DFT-HSE06 predicts that GaOBr (Pca21) has a calculated band-gap energy of 3.30 eV.
DFT-HSE06 gives LiAs (P21/c) a calculated band-gap energy of 0.99 eV.
DFT-HSE06 predicts that magnesium polonide (F-43m) has a calculated band-gap energy of 1.88 eV.
DFT-HSE06 predicts that Tl2PtI6 (P21/c) has a calculated band-gap energy of 1.26 eV.
DFT-HSE06 predicts that Ca4Bi2Se (Cc) has a calculated band-gap energy of 1.19 eV.
DD-RSH-CAM gives CaMg2Cl6 (P-31m) a calculated band-gap energy of 8.85 eV.
DFT-r2SCAN gives Nd6Cu2Al10H (P-6) (ISPIN = 1) (remark: 4f levels left out) a calculated band-gap energy of 0.00 eV.
GW (G₀W₀@r2SCAN) gives IrBO3 (R-3c) (start: r²SCAN) a calculated band-gap energy of 3.48 eV.